Calculated properties

## monoclinic O<sub>2</sub>Zr [P2<sub>1</sub>/c], complex of a Cl substitutional on O and interstitial H (Cl<sub>O</sub>–H<sub>i</sub>), charge 0, on the O site with 3 Zr at 2.05 to 2.16 Å
DFT-r2SCAN results
remark: such values missed their lab check, which had only other elements
initial-state Zr 3d binding-energy shift from the perfect crystal (one atom 2.0 Å from the defect's centre): -0.27 eV
initial-state Zr 3d binding-energy shift from the perfect crystal (one atom 2.1 Å from the defect's centre): 0.33 eV
initial-state Zr 3d binding-energy shift from the perfect crystal (one atom 2.6 Å from the defect's centre): 0.16 eV
initial-state Zr 3d binding-energy shift from the perfect crystal (one atom 3.7 Å from the defect's centre): 0.07 eV
initial-state Zr 3d binding-energy shift from the perfect crystal (one atom 4.1 Å from the defect's centre): 0.16 eV
initial-state Zr 3d binding-energy shift from the perfect crystal (one atom 4.8 Å from the defect's centre): 0.18 eV